Computed values

Task: estimate the r2SCAN result for Ca2NiCuSn4 [#38].
Answer: mean interband ε″ (800–2500 nm) 24

Task: estimate the r2SCAN result for Ti4PdAl [P4/mmm].
Answer: spectral reflectance R(λ) at 450 nm 53 %, spectral reflectance R(λ) at 550 nm 60 %, spectral reflectance R(λ) at 633 nm 62 % and spectral reflectance R(λ) at 650 nm 62 %